{"compound": "monoclinic ZrGeSi4N8", "space_group": "Pm", "method": "r2SCAN+rVV10", "remark": "doubtful: it includes the strain energy of another functional's geometry", "alloy formation enthalpy from the Pm parent compounds GeSi2N4 and ZrSi2N4 [meV/atom]": 31.06}